With r²SCAN, we obtain for a Ga atom (bonded to 4 O; 3.49 Å from the defect) at interstitial H (charge -1; as H on metal; nearest metals Ga at 1.5 Å, Ga at 2.6 Å, Ga at 3.4 Å, Ga at 3.4 Å and Ga at 3.5 Å) in amorphous Ga2O3 (remark: such values missed their lab check; a learned potential made the glass; usually not the lowest form at this charge) a C_Q (e²qQ/h) of ⁷¹Ga of -22.2 MHz and an electric-field-gradient (EFG) asymmetry η of 0.13.

Calculations on a Ga atom (neighbours O at 1.81, 1.83 and 1.94 Å; H at 1.61 Å; nearest metal Ga at 3.05 Å; 1.61 Å from the defect) at an O vacancy holding two H (charge 0; as two H on metals; the missing O was bonded to 1 Ga and 2 Zn; nearest metals Ga at 1.8 Å, Zn at 2.0 Å, Zn at 2.1 Å, Zn at 2.8 Å and Zn at 3.7 Å) in amorphous gallium zinc oxide with an atomic Ga:Zn ratio of 1:1 with r²SCAN (remark: such values missed their lab check; a learned potential made the glass) yield a C_Q (e²qQ/h) of ⁷¹Ga of 17.4 MHz and an electric-field-gradient (EFG) asymmetry η of 0.20.

With HSE06 on r2SCAN geometries, we obtain for a Ga atom (bonded to 6 O at 1.93 to 2.25 Å) in amorphous gallium zinc oxide with an atomic Ga:Zn ratio of 5:1 (defect-free, melt-quenched sample 6) (remark: such values missed their lab check; a learned potential made the glass) a C_Q (e²qQ/h) of ⁷¹Ga of 13.8 MHz.

Calculations on a Ga atom (bonded to 5 O; 3.62 Å from the defect) at an O vacancy holding two H (charge 0; as two H on metals; the missing O was bonded to 3 Ga; nearest metals Ga at 2.0 Å, Ga at 2.1 Å, Ga at 2.5 Å, Ga at 3.4 Å and In at 3.5 Å) in amorphous indium gallium oxide with an atomic In:Ga ratio of 1:5 with r²SCAN (remark: such values missed their lab check; a learned potential made the glass) yield a C_Q (e²qQ/h) of ⁷¹Ga of 13.5 MHz and an electric-field-gradient (EFG) asymmetry η of 0.39.